With optB88-vdW//rev-vdW-DF2, we obtain for the reaction CH3C(CH)CC(CH)CH3* → CH3C(C)CC(CH)CH3* + H* on Ru(10-11) (remark: not checked against measurements) a reaction energy (each species adsorbed separately) of -0.24 eV.